First-principles data

formula	system	functional	remark	O 1s BE shift vs. mean O BE of the defect-free film [eV]
a-InGaZnO4 model prepared by cooling at 270 K/ps	O atom (of a hydroxyl; neighbours Zn at 2.04 Å (which has 5 O), In at 2.22 Å (6 O); H at 0.972 Å; 0.97 Å from the defect) at interstitial H (charge +1; as a hydroxyl; nearest metals Zn at 2.5 Å, Ga at 2.6 Å, In at 2.6 Å, Zn at 2.9 Å and In at 3.1 Å)	HSE06 ΔSCF on r2SCAN geometries	a learned potential made the glass; without the cell's charged background, about 0.2 eV higher per unit of positive charge	0.85